* amorphous InGaZnO$_{4}$, Zn atom (bonded to 5 O; 2.66 Å from the defect) at interstitial H (charge -1; as a hydroxyl; nearest metals Ga at 2.3 Å, Ga at 2.4 Å, Zn at 2.4 Å, In at 2.6 Å and Zn at 2.7 Å): HSE06 on r2SCAN geometries (remark: such values missed their lab check; a learned potential made the glass; it may ionize in a larger cell; metals trap two of the electrons, and in HSE06 such forms are almost never as stable as charge +1; includes a lasting rearrangement of the glass) ⁶⁷Zn quadrupolar coupling constant C_Q 22.7 MHz
* amorphous 2:1:1 indium-gallium-zinc oxide, Zn atom (bonded to 4 O at 1.89 to 2.20 Å), defect-free, quenched sample 4: r2SCAN with semicore states (remark: such values missed their lab check; a learned potential made the glass) ⁶⁷Zn quadrupolar coupling constant C_Q 28.8 MHz
* In-Zn-O in the amorphous phase (In:Zn at. ratio 1:5), Zn atom (bonded to 4 O; 3.49 Å from the defect) at an O vacancy holding two H (charge +2; as one H on metal and a hydroxyl; the missing O was bonded to 1 In and 3 Zn; nearest metals Zn at 1.9 Å, Zn at 2.2 Å, In at 2.3 Å, Zn at 2.8 Å and Zn at 3.1 Å): DFT-r2SCAN (remark: such values missed their lab check; a learned potential made the glass) ⁶⁷Zn quadrupolar coupling constant C_Q 13.6 MHz, η (EFG) 0.53
* amorphous In-Ga-Zn oxide (In:Ga:Zn = 3:1:2), Zn atom (bonded to 5 O; 3.97 Å from the defect) at interstitial H (charge -1; as H on metal; nearest metals In at 1.7 Å, Ga at 1.9 Å, Zn at 2.9 Å, Ga at 3.0 Å and Ga at 3.2 Å): LAK on r2SCAN geometries (remark: such values missed their lab check; a learned potential made the glass; usually not the lowest form at this charge) ⁶⁷Zn quadrupolar coupling constant C_Q 13.0 MHz
* amorphous 5:1:3 indium-gallium-zinc oxide, Zn atom (bonded to 4 O; 2.42 Å from the defect) at interstitial H (charge +1; as a hydroxyl; nearest metals Zn at 2.4 Å, In at 2.7 Å, In at 2.9 Å, In at 2.9 Å and In at 2.9 Å): LAK on r2SCAN geometries (remark: such values missed their lab check; a learned potential made the glass; includes a lasting rearrangement of the glass) ⁶⁷Zn quadrupolar coupling constant C_Q -16.9 MHz